Computed values

Compound; Symmetry; System; Theory; Remark; net magnetic moment μ [μB per atom]; measured
Hf2TiVO8; Cm; -1.5% uniaxial strain along [001]; PBEsol; -; 0.08; -
Cs3CuF5; P4/mbm; -; PBE; -; 0.11; -
FeSi; P213; on the lattice of OsSi; r2SCAN; -; 0.87; unstrained FeSi (phase not stated): saturation moment per atom = 0.1 μB (5 K, disordered alloy, per Fe atom, magnetisation measurements)
high-temperature hexagonal cesium copper trichloride; P63/mmc; at 2 GPa; PW91; -; 0.20; -
WFe2Al; Fm-3m; -; WC; not the ground state; 0.22; -
FeGa2Te4; P-42m; +2% biaxial strain in the (001) plane; LDA; -; 0.00; -
RhPtCu2; P4/mmm; on the lattice of RhPtAl2; MS2; -; 0.28; -
Co2Pt2PdNi; C2/m; -0.5% biaxial strain in the (001) plane; WC; -; 0.93; -
FeCo4; C2/m; -; WC; -; 1.78; Fe0.2Co0.8 (alloy): saturation moment per atom = 1.95 μB
full-Heusler Co2VSi; -; on the lattice of Co2FeSi; RPBE; -; 0.74; -
FeOF; Pmn21; -; PBEsol+U; -; 0.00; -
MnFePtNi; Pmmm; +2.4% biaxial strain in the (010) plane, other dimensions held; WC; -; 1.82; -
fluorite PrO2; Fm-3m; at 12 GPa; LDA; -; 0.33; -
WMoRuCo; Pmmm; on the lattice of NbMoRuCo; PBE; -; 0.00; -
K2CuFeF6; P4/mmm; -; MS2; -; 0.16; -
B20 MnSi; P213; +3% uniaxial strain along [110], other dimensions held; PBE; -; 0.50; unstrained MnSi (P213): saturation moment per atom = 0.2 μB (magnetization measurement)
YMnNbO6; P312; -; PBE+U; -; 0.33; -
Fe2PCl; -; sheet, +0.5% uniaxial strain along a shortest lattice vector; LDA (VWN); doubtful: the cells may differ in a second way, such as a distortion that only some of them made, so their differences needn't come from the stated change; 1.04; -
Ca3RuFeO6; R-3c; -; PBE+U; -; 0.55; -
MoCrSi2; P21; -2.4% biaxial strain in the (001) plane, other dimensions held; PBEsol; doubtful; 0.00; -
Co3ZnF8; P2/m; -1.5% uniaxial strain along [010]; PBE; -; 0.75; -
FeBNP; P-6m2; -; rev-vdW-DF2; not the ground state; 0.34; -
RbCr2F7; P2/m; -; PBE+U; -; 0.00; -
Mn2TeSe; P3m1; spins alternating (11-20) planes; HSE03; -; 0.00; -
BaY2CoO5; Immm; -; PBEsol; -; 0.25; -
BiCoO2S; Pmm2; -; rev-vdW-DF2; -; 0.00; -
Fe2PtNi9; P4/mmm; -; PBE; -; 0.93; -
Li3TlCr2F12; P-3; -; PBE+U; -; 0.33; -
CrFeNi2P2; P-62m; +3% biaxial strain in the (0001) plane; PBEsol; -; 0.67; -
Mn2SiB; Pmn21; -; PBEsol; -; 0.82; -
RuMoWTiO8; Pm; -; PBEsol; -; 0.03; -
nickel (Ni); Im-3m; -; revPBE; -; 0.55; Ni (bcc, Im-3m): saturation moment per atom = 0.52 μB (film, grown on GaAs(100), thickness up to 3.5 nm)